Computed values

1. the reaction CCCHO* + O* → CCCO* + OH* on Rh(211): r2SCAN+rVV10//rev-vdW-DF2 (remark: not checked against measurements; the slab's lower magnetic state isn't used) reaction energy (each species adsorbed separately) -0.58 eV
2. (110) surface of molybdenum carrying 3.6 Cl per nm² on the terrace, etch step *MoCl + *Cl → MoCl2(g) (the Mo is an adatom, and takes Cl from the terrace), 1.12 nm^2 surface supercell: r2SCAN+rVV10 (remark: not checked against measurements) reaction energy (to the adsorbed products, before desorption) 0.17 eV, reaction energy (to the adsorbed product in its lowest form found) -0.16 eV
3. Zn–Cl bond cleavage in adsorbed ZnCl on Ru(0001), leaving Zn* and Cl*: rev-vdW-DF2 (remark: this method puts whole depositions too far uphill) reaction energy (each species adsorbed separately) -0.64 eV
4. amorphous SiO2 with Si-bound CH3 groups at an areal density of 4.1 nm⁻², reaction HfCl4 → HfCl3* + Cl* (opening one of the surface's Si-O bonds), simulation cell cross-section 1.45 nm²: HSE06-D3(BJ)//r2SCAN+rVV10 (remark: not checked against measurements; may include the release of crowding strain; one patch of a glass that a learned potential made; the slab may have a lower form) reaction energy (from the separated reactants to the adsorbed products) -1.53 eV
5. clean W(110), reaction AlEt3 → AlEt2* + Et* (AlEt3 = triethylaluminium), simulation cell cross-section 1.13 nm²: r2SCAN+rVV10 (remark: not checked against measurements) reaction energy (from the separated reactants to the adsorbed products) -3.36 eV
6. dissociation of adsorbed CH3CHCHC(CH3)O into adsorbed CH3CCHC(CH3)O and H on the Al/Ir-terminated IrAl(110) surface: r2SCAN+rVV10//rev-vdW-DF2 (remark: not checked against measurements) reaction energy (each species adsorbed separately) -0.22 eV